Rh5 cluster adsorbed on clean TaC(100), lowest-energy flat-lying configuration
functional: r2SCAN+rVV10
minimum Rh-Rh interatomic distance in the cluster: 2.69 angstrom
minimum distance to surface C atoms: 1.90 angstrom
net atomic charge summed over the cluster, Bader method: -1.71 e
cluster net spin magnetic moment from Hirshfeld analysis: 0.0 μB
cluster–substrate binding energy excluding the relaxation of the detached cluster (positive = bound): 17.94 eV

the reaction CH3F* → CH3* + F* on Ru(0001)
functional: rev-vdW-DF2
remark: not checked against measurements
Δ_rE for separately adsorbed species: -1.24 eV

GaN (gallium nitride), Li_Ga, total magnetic moment 2 μB for q = 0 and 1 μB for q = -1
functional: r2SCAN + one-dimensional multiphonon theory with HSE06 coupling
remark: from an extrapolated curve; near or past the s-wave limit, so it only shows fast capture; such values missed their lab check badly, and real capture can be far faster
direct non-radiative multiphonon capture cross-section for holes at room temperature, defect initially in charge state -1: 2.6e-13 cm²

polar Pca2₁ HfO2 containing Sc on 6.25% of cation sites together with compensating O-site vacancies on 1.56% of O sites, cell relaxed to zero stress, single Hf30Sc2O63 SQS, all units switched together via the tetragonal structure
functional: PBEsol
remark: the same calculation in r2SCAN+rVV10 missed its lab check; real films switch at far lower fields
intrinsic E_c from the steepest slope of the path (forward): 15.7 MV/cm
backward intrinsic coercive field (maximum-slope estimate from the switching path): 14.8 MV/cm

single P-for-Ta substitution 4.2 Å under the terminating Si plane of TaSi2(10-12), structural relaxation displaces phosphorus from the site
functional: r2SCAN+rVV10 on rescaled rev-vdW-DF2 geometries
remark: the same calculation in rev-vdW-DF2 missed its lab check on pure metals; metastable, as a structure with a displaced host atom lies lower
E_form(P_Ta) with respect to PH3(g) − 3/2 H2(g) and solid Ta: 4.13 eV

the first transition state in the aqueous oxidation of the Ge-Te bond of GeH2(OH)-TeGeH3 (a cluster model of GeTe) by H2O2, 3 further explicit waters, etchant at 1 mol/L, multistep oxidation; at this point: Te-O forms, O-O breaks and H transfer
functional: ωB97M-V/SMD//B3LYP-D4
remark: probably too high, as this functional overestimates saddles with a long O-O bond
Ge-Te WBO (bond to leaving group): 0.96
IAO partial charge of the central Ge: 0.76 e
q_IAO(leaving Te): 0.04 e

gaseous SnH(NMe2)⁻, doublet, anion of: (dimethylamido)hydridotin
functional: ωB97X-D3(BJ)
Sn partial atomic charge (Hirshfeld): -0.35 e
Hirshfeld net atomic charge of the lone H substituent at the central Sn: -0.19 e
Hirshfeld group charge q(NMe₂): -0.47 e
Hirshfeld spin density on Sn: 0.86
Hirshfeld N_α − N_β for the terminal H on the central Sn: 0.02
Hirshfeld spin population on the dimethylamido ligand: 0.12

amorphous SiO2 with 4.1 OH per nm², acetic acid adsorbed, 1.45 nm² cell, gas at 10 Pa
functional: transition-state theory on r2SCAN+rVV10
remark: not checked against measurements; one patch of a glass that a learned potential made; the slab has a lower form
log10(θ) at adsorption-desorption equilibrium for the intact molecule, 250 °C, reactions ignored: -3.7

monoclinic HfO2 (P21/c), coherent with the (001) plane of the polar phase at 0% biaxial strain, in its own most stable orientation
functional: r2SCAN+rVV10
mean atomic charge of Hf from Bader analysis: 2.72 e
mean atomic charge of O from Bader analysis: -1.36 e

O2 adsorbed on bare Ir(111), coverage 0.98 per nm², intact
functional: r2SCAN+rVV10
net Bader charge of the adsorbate: -0.70 e
ΔWF on adsorption: 0.20 eV
absolute net spin population of the adsorbate from Hirshfeld analysis: 0.00 μB

bare Mo(110), reaction [C5H7O2]* + MoO2Br2 → Br* + [C5H7O2]MoO2Br* at a full inhibitor layer of acetylacetone (enol) (bound by Hacac → C5H7O2* + ½ H2; 3.3 per nm²), 1.54 nm² cell
functional: optB88-vdW//r2SCAN+rVV10
remark: not checked against measurements; from a constrained structure, not a true saddle; the true top may be higher
transition-state energy referenced to the reactants at infinite separation: 0.41 eV

the aqueous cleavage of the Si-N bond of Si(NH2)2F-NHSiH3 (a cluster model of silicon nitride) by HF, 3 further explicit waters, etchant at 1 mol/L, an alternative to the lowest path found, associative path
functional: ωB97M-V/C-PCM//B3LYP-D4
remark: this method missed its lab check; ωB97M-V's Si-N barriers are far below those from measured etch rates
free energy of activation ΔG_act (25 °C, max. rise from reactants or any prior minimum): 81.3 kJ/mol

β-silicon nitride, Mg_Si-O_N associate, charge 0, spin 1/2, on the N site with 3 Si at a mean 1.74 Å, about C1 symmetry, nucleus: Si with 4 N at 1.73 to 1.74 Å, 3.34 Å from the atom with the most spin
functional: r2SCAN on HSE06 geometries
remark: the isotropic part lacks core polarization
Si-29 contact hyperfine constant: 4.77 MHz
²⁹Si dipolar hyperfine coupling T (A∥ = a_iso + 2T): -0.49 MHz

vapor-phase conversion of Co(CO)3 into CoHCl(CO)3 via HCl oxidative addition
functional: ωB97X-D3(BJ)
remark: the path may end in a higher isomer of the product
internuclear distance R(Cl-H) of the ruptured bond in the reaction product: 3.66 angstrom
MBO of the broken Cl–H bond in the product: 0.02
Co-Cl distance in the product (new bond): 2.21 angstrom
MBO of the newly formed Co–Cl bond in the product: 0.90
Co-H distance in the product (new bond): 1.48 angstrom
MBO of the newly formed Co–H bond in the product: 0.80

wurtzite ZnO with scandium substituted on 4.17% of cation sites and a compensating cation-vacancy concentration of 2.08% of cation sites, single-domain, fully relaxed Zn45Sc2O48 supercell, one special quasi-random structure
functional: r2SCAN+rVV10
remark: functionals disagree widely
clamped-ion term e33^(0): -0.64 C/m2
internal-strain contribution to the piezoelectric constant e33: 2.68 C/m2

gaseous TaCl4(OCH2CF3)
functional: PBE0-D3(BJ)
shortest center-to-ligand Ta-Cl distance: 2.267 angstrom
d_max(Ta-Cl), center to ligand: 2.322 angstrom
coordination bond length Ta-O, central atom to ligand: 1.866 angstrom
IAO charge on the central Ta: 1.41 e
atoms-in-molecules (AIM) charge of the central Ta atom: 2.69 e

rutile TiO2 with 2 Al_Ti and 1 V_O per 16-f.u. cell, film orientation: (101), biaxial strain: +2%, space group: P1, configuration: lowest in energy found
functional: LDA
remark: not checked against measurements; the rutile cell can't hold a distortion that may lower it; for one orientation of the dopants
total-energy difference (strained minus stress-free cell): 25.2 meV per formula unit
mean in-plane stress (positive for tension): 6.3 GPa

gas-phase reaction BMe2(hmds) → BMe2 + hmds, hmds: bis(trimethylsilyl)amido
functional: a collision-limit estimate on ωB97M(2)//PBE0-D3(BJ)
remark: not checked against measurements
common logarithm of an upper bound on the high-pressure-limit rate constant in s⁻¹ at 200 °C: -37.9
common logarithm of an upper bound on the high-pressure-limit rate constant in s⁻¹ at 300 °C: -27.5
common logarithm of an upper bound on the high-pressure-limit rate constant in s⁻¹ at 400 °C: -20.2

fourth transition state in the aqueous cleavage of the Si-O bond of Si(OH)3-OSiH3 (a cluster model of SiO2) by HF with acetic acid, 3 further explicit waters, etchant at 1 mol/L, its parts already together, associative path; at this point: Si-O breaks
functional: ωB97M-V/SMD//B3LYP-D4
Si-O WBO (bond to leaving group): 0.19
IAO partial charge of the central Si: 1.96 e
q_IAO(leaving O): -0.87 e

amorphous InGaZnO4 of low density (5.24 g/cm³), In atom (with a share of the trapped electrons; neighbours O at 2.12, 2.12, 2.16 and 2.50 Å; nearest metal Zn at 2.69 Å; 1.7 Å from the defect) at an O vacancy holding one H (charge -1; as H on metal; the missing O was bonded to 2 In and 2 Zn; nearest metals In at 1.7 Å, Zn at 1.8 Å, In at 2.1 Å, Zn at 2.3 Å and Ga at 3.4 Å)
functional: LAK on r2SCAN geometries
remark: such values missed their lab check, which had only other elements; a learned potential made the glass; it may ionize in a larger cell; metals trap two of the electrons, and in HSE06 such forms are almost never as stable as charge +1
¹¹⁵In C_Q: -326 MHz
EFG asymmetry parameter η: 0.51

polar orthorhombic (Pca2_1) ZrO2, La on 6.25% of cation sites, Ce on 3.12% of cation sites, compensating O vacancies on 1.56% of O sites, fully relaxed at zero stress, one Zr29La2CeO63 special quasirandom structure, uniform switching path that exchanges the polar and spacer layers
functional: r2SCAN+rVV10
anion switching displacement relative to the cations (mean): 0.494 angstrom
Z* of an anion averaged over its travel: -1.97 e

amorphous In-Zn oxide (In:Zn = 2:1), metal atom (of those within 4 Å) whose 1s level changes most at an O vacancy (charge +2)
functional: LAK on r2SCAN geometries
remark: such values missed their lab check, which had only other elements; a learned potential made the glass; some sites include a lasting rearrangement of the glass
mean magnitude of the ¹¹⁵In quadrupolar coupling constant C_Q over 5 sites where that atom is In: 222 MHz
minimum magnitude of the ¹¹⁵In quadrupolar coupling constant C_Q over 5 In sites: 166 MHz
maximum magnitude of the ¹¹⁵In quadrupolar coupling constant C_Q over 5 In sites: 336 MHz
¹¹⁵In NQCC (C_Q) magnitude scatter (1σ, N = 5 In sites): 66 MHz

2×1-reconstructed Ge(001), otherwise H-terminated, reaction Ge2H6(g) → GeH3* + GeH3* (dissociative adsorption; GeH3 goes to the Sn atom and GeH3 to the Ge atom) at the two atoms of one dimer (bare Ge and bare Sn), A = 2.56 nm² per surface cell
functional: HSE06-D3(BJ)//r2SCAN+rVV10
remark: not checked against measurements; other bonds change too; the product isn't quite the equation's
reaction energy relative to the separated reactants: -0.65 eV

amorphous oxide with a metal composition of In:Ga:Zn = 2:2:1, O atom (bonded to 1 In and 2 Ga; 2.90 Å from the defect) at interstitial H (charge +1; as a hydroxyl; nearest metals Ga at 2.4 Å, Zn at 2.6 Å, In at 2.7 Å, Ga at 2.8 Å and In at 2.9 Å)
functional: LAK on r2SCAN geometries
remark: such values missed their lab check; a learned potential made the glass
¹⁷O NMR quadrupolar coupling parameter C_Q: 4.95 MHz

calcium osmium boride (Ca2Os3B5) in C2, structure optimized with r2SCAN, axes chosen so that a > c > b
functional: r2SCAN + Boltzmann transport with a constant mean free path
remark: not checked against measurements
transverse ordinary magnetoresistance Δρ/ρ_0 (three-axis mean, B × mean free path = 100 T·nm): 0.66 %
transverse ordinary magnetoresistance Δρ/ρ_0 (three-axis mean, B × mean free path = 1000 T·nm): 23 %
three-axis-averaged longitudinal orbital magnetoresistance at Bλ = 100 T·nm: 0.60 %
three-axis-averaged longitudinal orbital magnetoresistance at Bλ = 1000 T·nm: 26 %

Fd-3m Ge_(1−x)Bi_x with x = 0.781% (3.4×10²⁰ substitutional Bi atoms per cm³), regularly spaced neutral dopants, constrained to the pristine r2SCAN cell, no SO coupling, CBM assigned to the L point
functional: LAK on r2SCAN geometries
remark: the same calculation in HSE06 missed its lab check; the sampled k-points may miss some valleys
E_F − E_VBM: 0.976 eV
shift of the absorption edge to higher energy: 0.212 eV

bixbyite dysprosium oxide, P_O
functional: r2SCAN
shortest P–O bond length, q = +5: 1.60 angstrom
magnitude of the P displacement from its lattice site for defect charge +5: 2.37 angstrom
shortest P–O bond length, q = +1: 1.76 angstrom
magnitude of the P displacement from its lattice site for defect charge +1: 1.45 angstrom

[Ba(OH)(H2O)7]+ in aqueous media, distorted dodecahedral, singlet
functional: B3LYP-D4/C-PCM with no outer waters
largest harmonic vibrational wave number ν̃: 3849 cm-1

scandium nickel silicide (ScNiSi3) in Cmmm, structure optimized with r2SCAN, axes chosen so that b > a > c
functional: PBEsol
G/A (ballistic) across (111): 0.443 ×10¹⁵ S/m²

wurtzite GaN containing 41.7 at.% scandium relative to total cations, (0001) layer, -2% biaxial strain, one quasi-random Ga28Sc20N48 structure, lowest polarization-inversion path found with no constraint on the path, 48 formula units
functional: HSE06 on r2SCAN+rVV10 geometries
remark: not checked against measurements
ferroelectric switching barrier: 67.7 meV per formula unit

S in place of one Al atom 2.1 Å below the Al/Co-terminated CoAl(110) surface
functional: rev-vdW-DF2
perpendicular height of sulfur measured from the outermost atoms of the clean surface: -2.09 angstrom
S offset from the lattice site: 0.03 angstrom
S–Co nearest-neighbour distance: 2.18 angstrom
net charge on sulfur (Bader partitioning): -0.66 e
maximal displacement magnitude among host atoms: 0.18 angstrom

NH3/C54-TiSi2(131) (Si/Ti-terminated, axis convention a < b < c)
functional: rev-vdW-DF2
remark: this method missed its lab check
E_ads (negative if bound): -1.45 eV